crystal; system; method; remark; NQCC C_Q for ¹⁷O [MHz]
a-InGaZnO4; "O atom (bonded to 1 In and 2 Ga; 2.80 Å from the defect) at an O vacancy (charge 0; the missing O was bonded to 2 Ga and 1 Zn; nearest metals Ga at 1.6 Å, Ga at 1.6 Å, Zn at 2.0 Å, Zn at 3.8 Å and In at 3.8 Å)"; HSE06 on r2SCAN geometries; "such values missed their lab check; a learned potential made the glass"; 6.57